Simulation summary

Formula, Space group, Method, Remark, Ratio of the lattice thermal conductivity in HSE06 at 300 K in the best direction to that in the worst, Lattice thermal conductivity in HSE06 at 300 K in the worst direction [W/(m K)], Mean lattice thermal conductivity at 300 K by the Boltzmann equation in HSE06 [W/(m K)]
V4O7, P-1, Boltzmann equation in the hybrid HSE06, without scattering by spins, 1.34, 10.34, 12.06